Simulation summary

HSE06 on r²SCAN+rVV10 geometries run on unsupported (001) nanosheet comprising 6 cationic layers of orthorhombic Pca21-ZrO2, polar c axis, 1×2 supercell, 3 OH⁻ adsorbed on the positive surface and as many H⁺ on the negative surface per 53 Å² cell (remark: not checked against measurements; sensitive to the arrangement of H; the k-mesh can miss a band edge) finished: electron affinity from the bulk CBM at the positive polar surface = 2.51 eV, electron affinity (EA) based on the bulk conduction band edge, on the face with negative polarisation charge = 1.94 eV
one-shot HSE06 on r²SCAN+rVV10 orbitals and geometries run on a free-standing (111) film of 5 cation layers cut from polar orthorhombic (Pca21) HfO2, polar axis c, with 1 × (O added as a peroxide) on each face per 45 Å² cell (remark: not checked against measurements; the k-mesh can miss a band edge) finished: electron affinity from the bulk CBM at the positive polar surface = 0.96 eV, electron affinity (EA) based on the bulk conduction band edge, on the face with negative polarisation charge = 3.47 eV
HSE06 on r²SCAN+rVV10 geometries run on unsupported (101) nanosheet comprising 6 cationic layers of orthorhombic Pca21-Hf0.5Zr0.5O2, 1 O²⁻ per 74 Å² in excess on the positive surface with an equal deficit on the negative surface, 1×2 cell, Hf and Zr occupying alternate planes, polar along c (remark: not checked against measurements; the k-mesh can miss a band edge) finished: electron affinity from the bulk CBM at the positive polar surface = 2.22 eV, electron affinity (EA) based on the bulk conduction band edge, on the face with negative polarisation charge = 1.56 eV